## KHg2AlTe4 (P3121)
DFT-r2SCAN results
total magnetic moment per atom: 0.00 μB per atom